crystal & case & method & remark & segregation energy from its most stable form, which pushes one Co off its site into an interstice, in bulk CoSi2 (negative if bound) (most stable site) [eV] \\
\hline
C interstitial at the Σ5 (310)/[001] symmetric tilt GB in CoSi$_2$ (fluorite structure) & Γ = 1/0.89 atoms/nm² & GGA-PBEsol & not checked against measurements; it's nearly two separate defects in one place & -1.03 \\